First-principles data

Crystal  System  Method  Remark  Result
amorphous SiO$_{2}$ film surface with an areal OH density of 4.1/nm²  MoCl5 adsorbed on a full inhibitor layer of pinacolborane (bound by HBpin + H* → BC6H12O2* + H2; 2.8 per nm²), less one molecule per cell,, 1.45 nm² of surface per supercell  transition-state theory on HSE06-D3(BJ)//r2SCAN+rVV10  not checked against measurements; one patch of a glass that a learned potential made; the slab has a lower form; with estimated vibrations  Arrhenius E$_{des}$ for intact molecular desorption at 400 °C 0.75 eV; log10 k$_{des}$ (k$_{des}$ in s⁻¹) for desorption of the intact molecule at 250 °C 9.3; log10 k$_{des}$ (k$_{des}$ in s⁻¹) for desorption of the intact molecule at 400 °C 10.9; log10 k$_{des}$ (k$_{des}$ in s⁻¹) for desorption of the intact molecule at 550 °C 11.9
a-Si$_{3}$N$_{4}$ slab terminated by NH$_{2}$ (4.3 nm⁻²) and NH (4.3 nm⁻²)  tricarbonyl(trimethylenemethane)ruthenium adsorbed on a full inhibitor layer of acetic acid (bound by AcOH + NH2* → C2H3O2* + NH3; 4.3 per nm²), 1.16 nm² of surface per supercell  transition-state theory on ωB97M-V//r2SCAN+rVV10  not checked against measurements; one patch of a glass that a learned potential made; the slab has a lower form; with estimated vibrations  Arrhenius E$_{des}$ for intact molecular desorption at 250 °C 0.61 eV; log10 k$_{des}$ (k$_{des}$ in s⁻¹) for desorption of the intact molecule at 150 °C 10.2; log10 k$_{des}$ (k$_{des}$ in s⁻¹) for desorption of the intact molecule at 250 °C 11.7; log10 k$_{des}$ (k$_{des}$ in s⁻¹) for desorption of the intact molecule at 350 °C 12.6
Cu$_{2}$O(100) with 5.6×10¹⁴ cm⁻² bridging OH (copper native oxide model)  bis(cyclopentadienyl)dihydridomolybdenum adsorbed, 1.43 nm² of surface per supercell  transition-state theory on HSE06-D3(BJ)//r2SCAN+rVV10  not checked against measurements  Arrhenius E$_{des}$ for intact molecular desorption at 250 °C 1.08 eV; log10 k$_{des}$ (k$_{des}$ in s⁻¹) for desorption of the intact molecule at 150 °C 4.3; log10 k$_{des}$ (k$_{des}$ in s⁻¹) for desorption of the intact molecule at 250 °C 6.8; log10 k$_{des}$ (k$_{des}$ in s⁻¹) for desorption of the intact molecule at 350 °C 8.4; log10 k$_{des}$ (k$_{des}$ in s⁻¹) for desorption of the intact molecule at 450 °C 9.6
hydroxylated m-ZrO$_{2}$(-111) slab carrying 4.5 bridging OH per nm²  MoO2Br2 adsorbed, 1.33 nm² of surface per supercell  transition-state theory on optB88-vdW//r2SCAN+rVV10  not checked against measurements; includes a rearrangement of the surface; the adsorbed molecule has a nearly broken bond  Arrhenius E$_{des}$ for intact molecular desorption at 250 °C 2.25 eV; log10 k$_{des}$ (k$_{des}$ in s⁻¹) for desorption of the intact molecule at 150 °C -8.7; log10 k$_{des}$ (k$_{des}$ in s⁻¹) for desorption of the intact molecule at 250 °C -3.6; log10 k$_{des}$ (k$_{des}$ in s⁻¹) for desorption of the intact molecule at 350 °C -0.1; log10 k$_{des}$ (k$_{des}$ in s⁻¹) for desorption of the intact molecule at 450 °C 2.4
bare Ru(0001)  HfCl4 adsorbed on a full inhibitor layer of methanethiol (bound by MeSH → CH3S* + ½ H2; 6.3 per nm²), less one molecule per cell,, 1.57 nm² cell  transition-state theory on r2SCAN+rVV10  not checked against measurements; with estimated vibrations  Arrhenius E$_{des}$ for intact molecular desorption at 250 °C 1.84 eV; log10 of the pre-exponential factor for molecular desorption in s⁻¹ at 250 °C 17.6; log10 k$_{des}$ (k$_{des}$ in s⁻¹) for desorption of the intact molecule at 150 °C -4.4; log10 k$_{des}$ (k$_{des}$ in s⁻¹) for desorption of the intact molecule at 250 °C -0.2; log10 k$_{des}$ (k$_{des}$ in s⁻¹) for desorption of the intact molecule at 350 °C 2.7
amorphous Al$_{2}$O$_{3}$ film surface with an areal OH density of 7.2/nm²  MoCl5 adsorbed on a full inhibitor layer of benzotriazole (bound by benzotriazole + OH* → C6H4N3* + H2O; 3.6 per nm²), 1.11 nm² of surface per supercell  transition-state theory on optB88-vdW//r2SCAN+rVV10  not checked against measurements; one patch of a glass that a learned potential made; the slab has a lower form; with estimated vibrations  Arrhenius E$_{des}$ for intact molecular desorption at 400 °C 0.71 eV; log10 k$_{des}$ (k$_{des}$ in s⁻¹) for desorption of the intact molecule at 250 °C 9.7; log10 k$_{des}$ (k$_{des}$ in s⁻¹) for desorption of the intact molecule at 400 °C 11.2; log10 k$_{des}$ (k$_{des}$ in s⁻¹) for desorption of the intact molecule at 550 °C 12.2
amorphous HfO$_{2}$ film surface with an areal OH density of 6.7/nm²  HfCl4 adsorbed on a full inhibitor layer of trimethoxy(propyl)silane (bound by Si(nPr)(OMe)3 + H* → SiC5H13O2* + CH4O; 2.5 per nm²), less one molecule per cell,, 1.19 nm² of surface per supercell  transition-state theory on r2SCAN+rVV10  not checked against measurements; one patch of a glass that a learned potential made; with estimated vibrations  Arrhenius E$_{des}$ for intact molecular desorption at 250 °C 1.72 eV; log10 of the pre-exponential factor for molecular desorption in s⁻¹ at 250 °C 18.0; log10 k$_{des}$ (k$_{des}$ in s⁻¹) for desorption of the intact molecule at 150 °C -2.5; log10 k$_{des}$ (k$_{des}$ in s⁻¹) for desorption of the intact molecule at 250 °C 1.4; log10 k$_{des}$ (k$_{des}$ in s⁻¹) for desorption of the intact molecule at 350 °C 4.1
bare W(110) surface  SiH2I2 adsorbed on a full inhibitor layer of (dimethylamino)trimethylsilane (bound by SiMe3(NMe2) → SiC5H14N* + ½ H2; 2.0 per nm²), less one molecule per cell,, 1.48 nm² of surface per supercell  transition-state theory on optB88-vdW//r2SCAN+rVV10  not checked against measurements; with estimated vibrations  Arrhenius E$_{des}$ for intact molecular desorption at 400 °C 3.06 eV; log10 k$_{des}$ (k$_{des}$ in s⁻¹) for desorption of the intact molecule at 250 °C -12.2; log10 k$_{des}$ (k$_{des}$ in s⁻¹) for desorption of the intact molecule at 400 °C -5.6; log10 k$_{des}$ (k$_{des}$ in s⁻¹) for desorption of the intact molecule at 550 °C -1.5
amorphous TiO$_{2}$ film surface with an areal OH density of 4.1/nm²  bis(tert-butylimido)bis(dimethylamido)molybdenum adsorbed, 1.46 nm² of surface per supercell  transition-state theory on ωB97M-V//r2SCAN+rVV10  not checked against measurements; one patch of a glass that a learned potential made  Arrhenius E$_{des}$ for intact molecular desorption at 250 °C 1.81 eV; log10 k$_{des}$ (k$_{des}$ in s⁻¹) for desorption of the intact molecule at 150 °C 2.9; log10 k$_{des}$ (k$_{des}$ in s⁻¹) for desorption of the intact molecule at 250 °C 7.0; log10 k$_{des}$ (k$_{des}$ in s⁻¹) for desorption of the intact molecule at 350 °C 9.8; log10 k$_{des}$ (k$_{des}$ in s⁻¹) for desorption of the intact molecule at 450 °C 11.8
bare Mo(110) surface  MoCl5 adsorbed on a full inhibitor layer of 3-hexyne (bound by hexyne → C6H9* + ½ H2; 3.3 per nm²), less one molecule per cell,, 1.54 nm² of surface per supercell  transition-state theory on rev-vdW-DF2//r2SCAN+rVV10  not checked against measurements; with estimated vibrations  Arrhenius E$_{des}$ for intact molecular desorption at 400 °C 4.35 eV; log10 k$_{des}$ (k$_{des}$ in s⁻¹) for desorption of the intact molecule at 250 °C -23.9; log10 k$_{des}$ (k$_{des}$ in s⁻¹) for desorption of the intact molecule at 400 °C -14.5; log10 k$_{des}$ (k$_{des}$ in s⁻¹) for desorption of the intact molecule at 550 °C -8.6
bare Co(0001) surface  WCl5 adsorbed, 0.84 nm² of surface per supercell  transition-state theory on optB88-vdW//r2SCAN+rVV10  not checked against measurements; its electronic state is in doubt  Arrhenius E$_{des}$ for intact molecular desorption at 250 °C 3.60 eV; log10 k$_{des}$ (k$_{des}$ in s⁻¹) for desorption of the intact molecule at 150 °C -24.8; log10 k$_{des}$ (k$_{des}$ in s⁻¹) for desorption of the intact molecule at 250 °C -16.6; log10 k$_{des}$ (k$_{des}$ in s⁻¹) for desorption of the intact molecule at 350 °C -11.1; log10 k$_{des}$ (k$_{des}$ in s⁻¹) for desorption of the intact molecule at 450 °C -7.1
amorphous MoO3 with 4.1 OH per nm² (a model of molybdenum's native oxide)  (cyclopentadienyl)tris(dimethylamido)hafnium adsorbed, 1.46 nm² cell  transition-state theory on rev-vdW-DF2//r2SCAN+rVV10  not checked against measurements; an electron probably moves on adsorption; one patch of a glass that a learned potential made  Arrhenius E$_{des}$ for intact molecular desorption at 250 °C 0.97 eV; log10 k$_{des}$ (k$_{des}$ in s⁻¹) for desorption of the intact molecule at 150 °C 9.2; log10 k$_{des}$ (k$_{des}$ in s⁻¹) for desorption of the intact molecule at 250 °C 11.5; log10 k$_{des}$ (k$_{des}$ in s⁻¹) for desorption of the intact molecule at 350 °C 12.9
bare TiN(100)  MoCl5 adsorbed on a full inhibitor layer of methanethiol (bound by MeSH → CH3S* + ½ H2; 6.2 per nm²), 1.78 nm² cell  transition-state theory on optB88-vdW//r2SCAN+rVV10  not checked against measurements; it binds more strongly between the inhibitors; its electronic state is in doubt; the adsorbed precursor is ionized, so this holds only at about one per cell; with estimated vibrations  Arrhenius E$_{des}$ for intact molecular desorption at 400 °C 1.25 eV; log10 k$_{des}$ (k$_{des}$ in s⁻¹) for desorption of the intact molecule at 250 °C 4.8; log10 k$_{des}$ (k$_{des}$ in s⁻¹) for desorption of the intact molecule at 400 °C 7.5; log10 k$_{des}$ (k$_{des}$ in s⁻¹) for desorption of the intact molecule at 550 °C 9.2
bare Cu(111) surface  RuO4 adsorbed on a full inhibitor layer of acetic acid (bound by AcOH → C2H3O2* + ½ H2; 6.7 per nm²), 1.48 nm² of surface per supercell  transition-state theory on optB88-vdW//r2SCAN+rVV10  not checked against measurements; the adsorbed precursor is ionized, so this holds only at about one per cell; with estimated vibrations  Arrhenius E$_{des}$ for intact molecular desorption at 250 °C 0.73 eV; log10 k$_{des}$ (k$_{des}$ in s⁻¹) for desorption of the intact molecule at 150 °C 6.7; log10 k$_{des}$ (k$_{des}$ in s⁻¹) for desorption of the intact molecule at 250 °C 8.4; log10 k$_{des}$ (k$_{des}$ in s⁻¹) for desorption of the intact molecule at 350 °C 9.5
amorphous Ta2O5 with 4.7 OH per nm²  tetrakis(dimethylamido)hafnium adsorbed on a full inhibitor layer of butanethiol (bound by BuSH + OH* → C4H9S* + H2O; 3.1 per nm²), 1.27 nm² cell  transition-state theory on r2SCAN+rVV10  not checked against measurements; one patch of a glass that a learned potential made; the slab has a lower form; with estimated vibrations  Arrhenius E$_{des}$ for intact molecular desorption at 250 °C 1.28 eV; log10 of the pre-exponential factor for molecular desorption in s⁻¹ at 250 °C 23.7; log10 k$_{des}$ (k$_{des}$ in s⁻¹) for desorption of the intact molecule at 150 °C 8.5; log10 k$_{des}$ (k$_{des}$ in s⁻¹) for desorption of the intact molecule at 250 °C 11.4